Simulation summary

The (100) surface of CrP2 (C2/m) (7.1 Å film) was studied in PBEsol+DMFT, where its calculated band gap equals 0.0 eV.
Within r²SCAN+SOC, the (1 0 0) surface plane of CsK₂Au₂ (Cmc2₁) (5.1 Å thick) is found to have a density of states within about 0.2 eV of the Fermi level of 0.635 states/eV per atom.